- CsLiCl2 (P4/nmm): revPBE+D3(BJ) E_form -2.09 eV/atom
- SnMoS2Se2 (Pm): DFT-PBEsol (remark: doubtful: it includes the strain energy of another functional's geometry) E_form -0.33 eV/atom